First-principles data

formula & system & theory & result \\
\hline
fifth transition state in the aqueous cleavage of the Si-N bond of Si(NH2)2F-NHSiH3 (a cluster model of silicon nitride) by F⁻ & 6 further explicit waters, etchant at 1 mol/L, associative path; at this point: Si-F forms and H transfer & B3LYP-D4/C-PCM & Si(central)–N(leaving) bond length 1.740 Å; imaginary-mode frequency ν$_{i}$ (magnitude) 56 1/cm; Si···F distance for the bond being formed 2.603 Å; entering group–reaction centre–leaving group angle 172 deg \\
third intermediate in the aqueous cleavage of the Si-N bond of SiF3-NHSiH3 (a cluster model of silicon nitride) by OH⁻ & 3 further explicit waters, etchant at 1 mol/L, associative path; at this point: adduct & B3LYP-D4/C-PCM & Si(central)–N(leaving) bond length 2.086 Å; Si-O bond length (entering group) 1.587 Å; angle subtended at the central atom by the added group and the leaving group 91 deg \\